Simulation summary

compound & case & theory & remark & result \\
\hline
C dangling bond (backed by three Si) with N in place of the C near the interface of Al2O3 on 4H-SiC(0001) & 1.1 Å deep in 4H-SiC, interface 2, C-face (000-1) 4H-SiC/Al2O3 & HISS & one site in one model; shallow levels aren't counted & q (stable for all EF in the 4H-SiC gap) 0.00 e \\
MoSi2 (molybdenum silicide) & (4 3 -3) face, C11b structure, unreconstructed, vicinal to (110) & RPBE on rescaled PBEsol geometries & not checked against measurements & specific surface energy 2.1 J/m2 \\
H interstitial at Si3N4/polar GaN interfaces & 0.0 Å into the amorphous Si3N4 from interface 2, the N face, (000-1), of GaN against Si3N4, bonded to 1 N at charge +1, bonded to 1 N at charge -1 & HSE06 & one site in one model; the H stays a proton, with its electrons on the stack's own atoms & net magnetic moment (spin only) in charge state -1 0.00 μ_B; H–N bond length, the shortest bond of the H atom, in charge state -1 1.017 Å; q_IAO(H), charge state -1 0.29 e \\
polar orthorhombic (Pca21) HfO2 with Ce on 12.5% of the cation sites, with the dopants filling adjacent cation planes in turn, normal to the polar phase's a axis & stress-free, Hf28Ce4O64 cell & HSE06 & not checked against measurements & isotropic aggregate bulk modulus, (KV + KR)/2 210 GPa; modulus of rigidity (Hill average) 108 GPa \\
native oxide of Co metal (wurtzite CoO(0001) model, 5.7 bridging OH groups per nm²) & reaction Ru(dmbd)(CO)3 → Ru(dmbd)(CO)2* + CO (Ru(dmbd)(CO)3 = tricarbonyl(2,3-dimethylbutadiene)ruthenium), surface cell area 1.40 nm² & optB88-vdW//r2SCAN+rVV10 & not checked against measurements; this method nearly closes the oxide's gap & energy of the adsorbed products relative to the separated reactants -0.47 eV; overall energy change of reaction from isolated reactants to isolated products -0.07 eV; reaction energy for desorption of the gaseous product 0.40 eV \\
gaseous Fe(CO)2 & name: dicarbonyliron & ωB97M-V without VV10//ωB97X-D3(BJ) & not checked against measurements & mean electronic polarisability at zero frequency 13.8 Å3 \\
lone aluminum atom on a free-standing one-layer 1T-ZrS2 membrane with one missing S atom in the top face & - & rev-vdW-DF2 on r2SCAN+rVV10 geometries & not checked against measurements & ΔE‡ for downward passage through the sheet, relative to the landing site on the upper face 1.71 eV; out-of-plane diffusion barrier across the sheet from the bottom side, from the landing site 1.57 eV \\
H-terminated Ge(111) & reaction Si2H6(g) + H* → SiH3* + SiH4(g) (exchange with a surface group; the molecule's Si atom gives one of its own H atoms to the leaving group, and takes the surface's) at a surface Ge atom, 1.25 nm² supercell & ωB97M-V//r2SCAN+rVV10 & not checked against measurements; a higher saddle may lie on the way & activation energy from the adsorbed state 1.68 eV; ETS − E(separated reactants) 1.41 eV; Ea,rev (from adsorbed products) 2.09 eV; Ea,overall incl. desorption (largest energy increase from any state to a later one) 1.68 eV \\